Simulation summary

r2SCAN-D4//ωB97X-D3(BJ) gives ion-pair production in the gas phase (e + MoBr4 → MoBr3⁺ + Br⁻ + e) (remark: not checked against measurements) a thermochemical threshold energy at 0 K of 8.23 eV.
r2SCAN-D4//ωB97X-D3(BJ) predicts that the appearance of H⁺ from gaseous AsHCl2 under electron impact (co-products: AsCl2 + 2 e⁻) (remark: not checked against measurements) has a thermochemical threshold energy at 0 K of 16.27 eV.
B2GP-PLYP-D3(BJ)//ωB97X-D3(BJ) gives the gas-phase dissociative ionization e⁻ + GaMe(O2CH) → GaMe + O2CH⁺ (rearranged) + 2 e⁻ (remark: not checked against measurements) a thermochemical threshold energy at 0 K of 10.69 eV.
ωB97M-V//ωB97X-D3(BJ) gives the gas-phase dissociative ionization e⁻ + Co(tBu-dad) → Co + tBu-dad⁺ + 2 e⁻ (tBu-dad: 1,4-di-tert-butyl-1,4-diazabutadiene) (remark: not checked against measurements; a ground state's spin is unsure) a thermochemical threshold energy at 0 K of 10.44 eV.